Calculated properties

According to r2SCAN+D3(BJ), AuS2Br (space group C2221) has an electron effective mass of 0.38 electron masses.
At the HSE06 level, Ag$_{2}$Au$_{2}$SnPbO$_{4}$ (space group #5) (+1% isotropic strain within the (001) plane) shows a calculated smallest direct gap of 1.875 eV.
At the PBEsol level, BaZnIn$_{3}$ (space group #119) shows a formation energy of -0.3 eV per atom.
At the optB88-vdW level, SrMg$_{7}$O$_{8}$ (space group #156) shows a volume of 13 Å³ per atom.
At the SG4 level, LiCuS (space group #216) (remark: without LO-TO splitting) shows a highest zone-center phonon of 395 cm⁻¹.
At the HSE06 level, Ta$_{2}$Mo (space group #129) shows an elastic constant C33 of 328.2 GPa, an elastic constant C44 of 91.70 GPa, a Poisson's ratio (Hill average) of 0.321, a longitudinal speed of sound in a polycrystal of 4.858 km/s, a transverse speed of sound in a polycrystal of 2.493 km/s and an elastic Debye temperature of 322.3 K.
At the PBEsol+DMFT level, CoNiCuIn (space group #47) shows a largest lasting moment of a d shell in the paramagnet of 1.121 μB, a largest instantaneous moment of a d shell of 1.641 μB and a mass enhancement of the quasiparticles of 3.537.
At the PBEsol level, TaNbMoNi (space group #216) shows a calculated band gap of 0.0 eV.
At the rSCAN level, Ta$_{2}$VRh (space group #123) shows a volume of 16 Å³ per atom.
At the HSE06 level, TaPt$_{2}$ (space group #63) (ε_[100] = -1.5%, uniaxial) shows a lowest optical phonon at the zone centre (negative if imaginary) of 50.57 cm⁻¹.
At the PBEsol level, Cs$_{2}$CaThSe$_{4}$ (space group #10) shows a formation energy of -1.7 eV per atom.
At the HSE06 level, CdHg$_{3}$ZnS$_{5}$ (space group #160) (at 1 GPa) shows a calculated smallest direct gap of 0.947 eV.
At the optB88-vdW level, LaLuNb$_{2}$S$_{8}$ (space group #82) shows a hole mass (harmonic mean over directions) of 0.942 m_e.
At the PET-MAD-S 1.6 (machine-learned potential) level, Be3Zn3S5Se (space group P3m1) (-2% biaxial strain in the (0001) plane) shows a volume of 17 Å³ per atom.
At the HSE06 level, YAsO3 (space group R3m) (remark: doubtful: it includes the strain energy of another functional's geometry) shows a formation energy of -2.5 eV per atom.
At the SevenNet-0 (machine-learned potential) level, Rb2LaYO4 (space group P2/m) shows a bulk modulus of 70 GPa.